HSE06 predicts that a (110)-oriented surface of Nb-Ir-Pd compound Nb2IrPd [P4/mmm, no. 123] (4.0 Å film) (remark: doubtful) has an electronic density of states near the Fermi level (within about 0.2 eV) of 0.918 states/eV per atom. RPA@r²SCAN gives CGa3N2PSi [Pm, no. 6] a mixing energy relative to Ga3SiCN3 and Ga3SiCP3 in the Pm structure of 149.1 meV/atom. r2SCAN gives the Rh-Sn compound Rh3Sn [Pm-3m, no. 221] an electronic density of states near the Fermi level (within about 0.4 eV) of 0.984 states/eV per atom. r2SCAN predicts that the Sc-Ru-Co compound Sc6RuCo [I4/mmm, no. 139] has an electronic density of states near the Fermi level (within about 0.4 eV) of 0.752 states/eV per atom, a spin polarization near the Fermi level of 48.15 % and a largest single-site spin moment (m_max) of 1.210 μB. HSE06 gives the (11-20) surface of CsBr3 [R-3m] (12.8 Å film) an E_surf of 0.05 J m-2. HSE06 gives a (100)-oriented surface of yttrium rhodium gallium silicide (YRh2GaSi) [P4/nmm, no. 129] (8.1 Å film) (remark: doubtful) an electronic density of states near the Fermi level (within about 0.2 eV) of 0.382 states/eV per atom. HISS predicts that the ClOPu (100) surface [P4/nmm, no. 129] (9.8 Å film) has a largest single-site spin moment (m_max) of 4.379 μB. AM05 gives a (11-20)-oriented surface of La-Pd-Cu-Ga compound LaPdCuGa [R3m, no. 160] (8.7 Å film) a work function φ of 3.39 eV. PBEsol gives Br4ClCs2HfI [I4mm, no. 107] a hole effective mass (harmonic mean over directions) of 0.791 m_e, a GH of 5.89 GPa, a Young's modulus (Voigt–Reuss–Hill average) of 14.88 GPa, an elastic tensor component C11 of 18.77 GPa, an elastic tensor component C12 of 4.79 GPa and an elastic tensor component C13 of 7.76 GPa. PBEsol+SOC gives the (010) surface of LiNd2O3H [Immm] (3.6 Å film) a work function φ of 2.77 eV. r2SCAN gives a zinc atom occupying a gallium lattice site (Zn_Ga) in magnesium rhodium gallium boride (Mg2Rh5GaB2) [P4/mbm, no. 127] (1 in 4) an electronic density of states near the Fermi level (within about 0.4 eV) of 0.282 states/eV per atom. PBEsol predicts that the AgAsGa2Se2 (100) surface [I-4m2, no. 119] (8.0 Å film) has an E_surf of 0.46 J m-2. PBEsol gives the (010) surface of RbCl2F [Cm] (11.5 Å film) an E_surf of 0.11 J m-2. PBEsol+DMFT predicts that titanium tantalum oxide (TiTaO4) [P2_1/c, no. 14] has a largest long-lived d-shell local moment in the paramagnetic state of 0.916 μB and a highest instantaneous on-site magnetic moment of the d electrons of 1.342 μB. PBEsol gives a platinum atom occupying a gallium lattice site (Pt_Ga) in chalcopyrite CuGaS2 (1 in 8) (remark: doubtful: the moment doesn't fit the electron count, so bands are partly filled on this k-mesh) a total magnetic moment per cell of 1.22 μB and a largest single-site spin moment (m_max) of 0.317 μB. r2SCAN predicts that neutral tungsten on the zirconium site (W_Zr) in zirconium tantalum tungsten carbide (Zr2Ta3WC6) [P-3m1, no. 164] (36-atom cell) has a mean outward NN displacement Δr around the defect of -0.040 angstrom. PBEsol predicts that a palladium atom occupying an yttrium lattice site (Pd_Y) in M-O4TaY [C2/c, no. 15] (1 in 4) has a total magnetic moment per cell of 1 μB and a largest single-site spin moment (m_max) of 0.568 μB. r²SCAN+SOC gives NbSeTe [R3m, no. 160] (remark: doubtful: it includes the strain energy of another functional's geometry) a formation enthalpy of -0.75 eV atom⁻¹. HSE06 predicts that a (10-10)-oriented surface of Ta-Mo-Fe compound TaMoFe4 [P-3m1, no. 164] (4.0 Å film) has a magnetization M of 1.72 μ_B/atom. PET-OMat-S+D3(BJ) (machine-learned potential) gives Bi2I2STe [Pm, no. 6] a formation enthalpy of -0.54 eV atom⁻¹. vdW-DF gives a (100)-oriented surface of Nb-Co-In compound Nb2Co2In [P4/mbm, no. 127] (3.5 Å film) an electronic density of states near the Fermi level (within about 0.2 eV) of 1.783 states/eV per atom, a spin polarization near the Fermi level of 1.36 % and a largest single-site spin moment (m_max) of 1.208 μB. r2SCAN gives gadolinium scandium oxide (GdScO3) [P2_1/m, no. 11] an elastic Debye temperature θD of 405.1 K. MS-PBEl gives a bismuth atom occupying a zirconium lattice site (Bi_Zr) in aluminum zirconium carbide (Al4Zr2C5) [R-3m, no. 166] (1 in 6) an electronic density of states near the Fermi level (within about 0.4 eV) of 0.206 states/eV per atom. PBEsol gives a neutral Sb vacancy (site 1 of 8) in InGa5Al2Sb8 [P1] (32-atom cell) a calculated HOMO-LUMO gap of 0.000 eV.